First-principles data

| crystal | symmetry | case | method | remark | result | measured |
|---|---|---|---|---|---|---|
| beta-tin germanium | - | - | RPBE | - | DOS within ~0.2 eV of EF 0.399 states/eV per atom; Fermi-surface average of vF 13.39 10⁵ m/s | - |
| CsCl-type ruthenium monoaluminide | - | - | DFT (PBE) | - | DOS within ~0.2 eV of EF 0.813 states/eV per atom; Fermi-surface average of vF 5.452 10⁵ m/s | - |
| V3Si | Fm-3m | - | vdW-DF2 | - | DOS within ~0.2 eV of EF 1.197 states/eV per atom; Fermi-surface average of vF 2.182 10⁵ m/s | - |
| AlCo | R-3m | - | SevenNet-0 (machine-learned potential) | - | V/N 13 A^3/atom | - |
| Mn2AuZn | P4/mmm | +0.75% uniaxial strain along [110] | SevenNet-0 (machine-learned potential) | not the ground state | V/N 16 A^3/atom | - |
| Ni5Al3 | Cmmm | - | r2SCAN+rVV10 | doubtful: the k-mesh, or the interpolation on it, may be too coarse | DOS within ~0.2 eV of EF 0.457 states/eV per atom | - |
| BiCuSeO | P4/nmm | - | B3LYP | - | calculated band gap 1.5 eV | band gap = 0.8 eV (ZrCuSiAs type) |
| half-Heusler ScNiSb | F-43m | - | DFT-LDA | - | bulk modulus 125 GPa | - |
| PbGeC2 | P-4m2 | on the lattice of PbSiC2 | HSE06+D3(BJ) | - | calculated band gap 1.8 eV | - |
| Cu4Zn | P-6m2 | - | vdW-DF-cx | - | DOS within ~0.2 eV of EF 0.299 states/eV per atom | - |
| PtCu5 | Cmmm | +1% uniaxial strain along [001] | MEAM (force field) | - | V/N 12 A^3/atom | - |
| ZrMoN2 | R-3m | - | PET-OMat-S (machine-learned potential) | - | V/N 11 A^3/atom | - |
| vacancy-ordered double perovskite cesium hexaiodohafnate | - | +2% biaxial strain in the (110) plane | DFT (PBEsol) | without LO-TO splitting | maximum zone-center phonon frequency (no LO-TO splitting) 152 cm-1 | - |
| In2S2Se | P-3m1 | - | PBE+D3(BJ) | - | DOS within ~0.2 eV of EF 0.354 states/eV per atom | - |
| ordered Mg0.25Zn0.75O | I-42m | -3% biaxial strain in the (100) plane | DFT (PBE) | without LO-TO splitting | maximum zone-center phonon frequency (no LO-TO splitting) 531 cm-1 | - |
| rock-salt caesium hydride | - | - | WC | - | calculated direct band gap 2.191 eV | band gap = 4.4 eV (at zero pressure) |